Task: estimate the r2SCAN+D3(BJ) result for Al4S4TeSe (Cm).
Answer: formation energy -1.06 eV/atom

Q: What does r2SCAN give for LaNi2SbN (Cmcm)?
A: The length of lattice vector a is 3.798 Å, the cell parameter along the b axis is 12.15 Å, the c-axis lattice parameter is 7.063 Å, the crystal density is 7.992 g/cm³, the average nearest-neighbor distance ⟨d_NN⟩ is 2.168 Å and the minimum distance between any two atoms is 1.886 Å.

Q: What does PBEsol give for Ta_Zn in LiNbO3-type zinc metastannate (R3c) (1 out of 8)?
A: The calculated largest spacing between adjacent energy levels near the Fermi level is 0.678 eV and the calculated HOMO-LUMO energy gap ΔE_HL is 0.000 eV.
As measured, undoped ZnSnO3 (R3c) has a band gap of 3.4 eV.

Task: estimate the r2SCAN result for Yb4H4BrCl3 (I4mm).
Answer: Debye temperature Θ_D from the average sound velocity 217.8 K

Q: What does r2SCAN give for O_N (next to 5 Ti and 1 Zr) in zirconium titanium niobium nitride (ZrTi2Nb2N5) (I4mm) (1 out of 25)?
A: The length of lattice vector a is 3.102 Å, the c-axis lattice parameter is 22.05 Å, the ⟨d⟩ from the doped site to its 6 NNs is 2.289 Å and the lattice volume change on a per-atom basis is 0.191 %.

Task: estimate the SevenNet-l3i5 (machine-learned potential) result for Pb4SnSe2Te3 (C2/m).
Answer: second-order elastic constant C44 34.33 GPa, Poisson's ratio (Voigt–Reuss–Hill average) 0.278, polycrystalline longitudinal elastic wave velocity v_l 3.040 km/s, shear sound speed (polycrystalline) 1.685 km/s and Debye temperature Θ_D from the average sound velocity 174.8 K

Task: estimate the r2SCAN result for Ge_S in chalcopyrite silver gallium sulfide (1 out of 16).
Answer: length of lattice vector a 5.745 Å, ⟨d⟩ from the doped site to its 4 NNs 2.482 Å and lattice volume change on a per-atom basis 0.783 %

Task: estimate the HSE06 result for Nb4SnC2P (P-6m2).
Answer: calculated bandgap energy 0.00 eV

Q: What does HSE06 give for the (1 0 0) surface of BaAl2Sn2 intermetallic (P4/nmm) (7.6 Å thick)?
A: The calculated bandgap energy is 0.00 eV.

Q: What does PBEsol give for the (1 1 0) surface of MnPd3Ga2 intermetallic (P4/mmm) (6.6 Å thick)?
A: The γ_surf is 1.12 J/m^2.

Q: What does HSE06 give for cadmium telluride(0 0 1) surface (Pnma) (15.3 Å thick)?
A: The VBM depth below vacuum is 5.73 eV.
As measured, CdTe (F-43m) has an ionisation energy of 5.8 eV.

Task: estimate the LDA result for In_Ge in magnesium yttrium copper germanide (Mg2YCu2Ge2) (R-3m) (1 out of 8) (remark: doubtful: it includes the strain energy of another functional's geometry).
Answer: substitution energy E_sub 0.92 eV

Task: estimate the vdW-DF-cx result for the (1 0 0) surface of Pd7In intermetallic (I4/mmm) (5.9 Å thick).
Answer: vacuum work function 4.93 eV

Task: estimate the r2SCAN result for the (1 1 1) surface of titanium antimonide (Ti3Sb) (Pm-3m) (9.5 Å thick).
Answer: average nearest-neighbor distance ⟨d_NN⟩ 2.802 Å, film thickness measured between the outermost atomic centers 7.718 Å and minimum distance between any two atoms 2.763 Å

Q: What does vdW-DF3-opt2 give for the (11-20) surface of Ba2SeTe (R-3m) (19.0 Å film)?
A: The E_vac − E_CBM is 2.77 eV.

Q: What does r2SCAN+rVV10 give for vanadium boride (VB3) (R-3m)?
A: The electronic density of states near the Fermi level (within about 0.4 eV) is 0.196 states/eV per atom.

Q: What does r2SCAN give for MgAuBiTe3 (P21/m)?
A: The electronic density of states near the Fermi level (within about 0.4 eV) is 0.236 states/eV per atom.

Task: estimate the r2SCAN result for Ge_Bi in Ba2SrNBi (P2/m) (1 out of 6) (remark: doubtful).
Answer: substitution energy E_sub 1.98 eV

Q: What does HSE06 give for the (110) surface of Mg2Cr2O7 (C2/m) (14.8 Å film)?
A: The calculated bandgap energy is 1.11 eV.

Task: estimate the HSE12s result for Se_N (site 6 of 6) in hafnium zirconium titanium nitride (HfZr4TiN6) (P4mm) (1 out of 24).
Answer: electronic density of states near the Fermi level (within about 0.4 eV) 0.300 states/eV per atom

Task: estimate the PBEsol+DMFT result for the (11-20) surface of sodium magnesium copper fluoride (NaMgCuF6) (P312) (7.7 Å thick).
Answer: max. long-lived d moment (PM state) 1.805 μB and maximum instantaneous local moment of a d shell 1.851 μB

Q: What does DD-r2SCANH give for V_O⁰ (next to 2 Hf and 2 Zn) in zinc hafnium oxide (Zn2HfO4) (Imma) (simulation box of 28 atoms)?
A: The calculated largest spacing between adjacent energy levels near the Fermi level is 4.062 eV and the calculated HOMO-LUMO energy gap ΔE_HL is 4.062 eV.

Q: What does LDA give for a nanosheet of calcium thallium iodide (CaTlI3)?
A: The E_vac − E_CBM is 2.81 eV.

Q: What does M06-SX give for Sr4MgZnSb2As2 (Cm)?
A: The calculated bandgap energy is 1.05 eV.